r²SCAN run on Pd₂CdIn₅ (space group Amm2, #38) finished: formation energy from the elements = -0.32 eV per atom